First-principles data

formula	symmetry	case	method	result	expt.
Li3NpSe4	Fmmm	-	HSE	magnetic moment 0.25 Bohr magnetons per atom	-
wurtzite magnesium selenide	-	[1-100] axis strained uniaxially by -1.5%	HSE06@PBE	calculated E_g 3.61 eV	unstrained MgSe (zinc blende, F-43m): band gap = 4.05 eV (300 K)